Calculated properties

Mg_Ag (10-fold site) in Ba5Ag3 (Fmmm) (substituted fraction x = 1/12) was studied in DFT (PBEsol), where its lattice constant a equals 12.35 Å, its lattice constant b equals 12.36 Å, its lattice constant c equals 16.37 Å, its mean distance from the doped site to its 10 nearest neighbours equals 3.842 Å and its change in volume per atom equals 1.775 %. Within HSE12, the (100) surface of YPd3Au4 (I4/mmm) (10.2 Å film) is found to have a theoretical band gap of 0.0 eV. Cu_Ge in a sheet of Ge2AlTaO6 (substituted fraction x = 1/6) was studied in LDA+U, where its work function equals 6.1 eV. The (110) surface of MgY2Sc (P4/mmm) (7.4 Å film) was studied in r2SCAN meta-GGA, where its work function equals 3.1 eV. Within r2SCAN meta-GGA, SrCaCo4Ga3B (C2) (remark: doubtful: the cell and its end members may not have kept one structure) is found to have an energy of mixing from SrCaCo4Ga4 and SrCaCo4B4 in the F222 structure of 11.97 meV/atom. Within r2SCAN+rVV10, Mn_Fe in SrRuFeO6 (P312) (substituted fraction x = 1/6) is found to have a theoretical gap between filled and empty levels of 0.000 eV. Within DFT (PBEsol), Ti_Hf in HfCuSn (P4/nmm) (substituted fraction x = 1/8) is found to have a lattice constant a of 3.962 Å, a lattice constant c of 6.899 Å, a mean distance from the doped site to its 9 nearest neighbours of 2.960 Å and a change in volume per atom of -0.739 %. Within MGGAC, a (110)-oriented RuCoGa2 surface (Fm-3m) (10.3-Å-thick slab) is found to have a density of states within about 0.2 eV of the Fermi level of 0.488 states/eV per atom.